First-principles data

TiCr (P21/m) was studied in r2SCAN, where its DOS at EF equals 0.67 per eV per atom.